DFT results

compound; space group; functional; result
triclinic C₁₆H₁₆N₄; P-1; r²SCAN+rVV10; V/N 9 A^3/atom
monoclinic RbNp(SO₄)₂; P2₁/c; r2SCAN; "electron density-of-states effective mass 16 mₑ; effective DOS N_c (T = 300 K) 1.6e+21 cm^-3; splitting between the lowest CB and the next like-spin CB 0.00 eV; E_CBM(opposite spin) − E_CBM 0.82 eV; hole DOS mass m_dh 27 mₑ; effective density of states at the valence band edge at 300 K 3.5e+21 cm^-3"
rhombohedral BaFeF₆; R-3m; r²SCAN+U; "ρλ along the worst axis 49.7 ×10⁻¹⁶ Ω m²; spin polarization of the current 100 %"
monoclinic NiPdTe₃; Pm; r2SCAN; "size of the Pd NMR quadrupolar coupling C_Q 19.9 MHz; highest ν_NQR(Pd) 5.58 MHz"